L21 Rh2TiSn | r²SCAN | E_f: -0.70 eV per atom
PbPtF4 [I4/mcm, tetragonal] | r2SCAN+rVV10 | density: 8.45 g/cm^3 | cohesive energy per atom: 4.01 eV per atom
ZB indium phosphide | HSE | computed band gap: 1.37 eV; vs measured: band gap 1.35 eV (sphalerite, at Γ)
orthorhombic thallium iodide | G0W0 with spin-orbit coupling | computed band gap: 2.82 eV; vs measured: band gap 2.8 eV